Calculated properties

| Formula | Symmetry | System | Functional | Remark | Highest-frequency Γ mode without LO–TO splitting [cm⁻¹] |
|---|---|---|---|---|---|
| As2Te5 | Fdd2 | - | LDA | without LO-TO splitting | 213 |
| CsLi2AsBr6 | #148 | - | GGA-PBEsol | without LO-TO splitting | 292 |
| Ba2SrSO6 | Fm-3m | - | GGA-PBEsol | without LO-TO splitting | 744 |
| tetragonal Zr<sub>2</sub>TiMoN<sub>4</sub> | I4/mmm, #139 | - | SevenNet-0 (machine-learned potential) | without LO-TO splitting | 430 |
| rhombohedral MgPb<sub>2</sub>Zn<sub>2</sub>S<sub>5</sub> | R3m, #160 | - | PET-OMat-S (machine-learned potential) | without LO-TO splitting | 307 |
| tetragonal MgBi<sub>2</sub>O<sub>6</sub> | P4<sub>2</sub>/mnm, #136 | uniaxial ε_[001] = +3%, ε<sub>⊥</sub> = 0 | N12 | without LO-TO splitting | 605 |
| BaCaMo4O8 | Amm2 | +2.4% uniaxial strain along [001] | PET-OMat-S (machine-learned potential) | doubtful: it relaxed to a cell whose proportions differ from the given one's by over 8%; without LO-TO splitting | 582 |
| trigonal CaMg<sub>5</sub>As<sub>4</sub> | P-3m1, #164 | -4.5% equibiaxial strain in (10-10) | HSE | without LO-TO splitting | 310 |
| trigonal Ba<sub>3</sub>SrTa<sub>2</sub>S<sub>9</sub> | P-3m1, #164 | - | r²SCAN | without LO-TO splitting | 456 |
| HfTe2 | R-3m | - | optB86b-vdW | without LO-TO splitting | 177 |
| tetragonal CdHg<sub>2</sub>Zn<sub>2</sub>S<sub>5</sub> | I-4m2, #119 | at the lattice parameters of CdHg<sub>2</sub>Zn<sub>2</sub>Se<sub>5</sub> | MACE-MPA-0 (machine-learned potential) | without LO-TO splitting | 232 |
| tetragonal HgZnPb<sub>2</sub>Bi<sub>4</sub> | I-4, #82 | - | SevenNet-l3i5 (machine-learned potential) | doubtful: it relaxed to a cell whose proportions differ from the given one's by over 8%; without LO-TO splitting | 129 |
| monoclinic Y<sub>2</sub>O<sub>2</sub>S | C2/c, #15 | - | GGA-PBEsol | without LO-TO splitting | 574 |
| ScAlN2 | P3m1 | -1.5% uniaxial strain along [11-20] | r²SCAN | without LO-TO splitting | 696 |
| cubic Ba<sub>2</sub>LuNbO<sub>6</sub> | Fm-3m, #225 | - | GGA-PBEsol | without LO-TO splitting | 802 |
| rhombohedral NaAsCO | R-3, #148 | - | SevenNet-0 (machine-learned potential) | without LO-TO splitting | 843 |
| NiCu4 | I4/m | -1.2% biaxial strain in the (001) plane | EAM (force field) | without LO-TO splitting | 250 |
| cubic ScIrNiIn | F-43m, #216 | - | LDA | without LO-TO splitting | 251 |
| Sr2ZrTiO6 | C2/m | +0.8% biaxial strain in the (001) plane | r²SCAN+D3(BJ)-ATM | without LO-TO splitting | 815 |
| NiO2 | P63mc | -0.75% biaxial strain in the (0001) plane | r²SCAN+D3(BJ) | without LO-TO splitting | 702 |
| In4GaP3As2 | R3m | +3% uniaxial strain along [11-20], other dimensions held | r²SCAN | without LO-TO splitting | 326 |
| LiAlI4 | I-4 | - | PET-MAD-S 1.6 (machine-learned potential) | without LO-TO splitting | 333 |
| tetragonal CaNiGe | P4/nmm, #129 | - | PET-OMat-S (machine-learned potential) | without LO-TO splitting | 222 |
| tetragonal SrYCd<sub>4</sub> | I-4m2, #119 | at the lattice parameters of SrYGa<sub>4</sub> | SevenNet-0 (machine-learned potential) | without LO-TO splitting | 255 |
| hexagonal TiGaB | P-6m2, #187 | +1% biaxial (0001) strain at constant perpendicular cell length | HSE | without LO-TO splitting | 616 |
| orthorhombic KAlO<sub>2</sub> | Pna2<sub>1</sub>, #33 | - | GGA-PBEsol | without LO-TO splitting | 888 |
| rhombohedral Ge<sub>2</sub>Ga<sub>2</sub>Se<sub>5</sub> | R3m, #160 | - | rVV10 | without LO-TO splitting | 237 |
| Cr3Si-type Ti<sub>3</sub>Pt | - | -1% equibiaxial strain in (111) | r²SCAN | without LO-TO splitting | 313 |
| hexagonal YAu<sub>2</sub>Zn<sub>3</sub> | P6/mmm, #191 | - | SevenNet-l3i5 (machine-learned potential) | without LO-TO splitting | 205 |
| rhombohedral HgZn<sub>4</sub>STe<sub>4</sub> | R3m, #160 | - | GGA-PBEsol | without LO-TO splitting | 301 |
| tetragonal CuAlSnS<sub>4</sub> | I-4, #82 | at the lattice parameters of CuAlSnSe<sub>4</sub> | GGA-PBEsol | without LO-TO splitting | 374 |
| hexagonal Ni<sub>5</sub>In | P-62m, #189 | at the lattice parameters of Cu<sub>5</sub>In | GGA-PBEsol | without LO-TO splitting | 237 |